DFT results

With HSE06 on r2SCAN+rVV10 geometries, we obtain for the 180° domain wall on the (10-10) plane in wurtzite Al0.917In0.083N (zigzag IDB*, single disorder realization, 216 sites) (remark: not checked against measurements) a wall energy of 236 mJ/m² and a mean barrier for the wall to move one step, held flat of 578 mJ/m².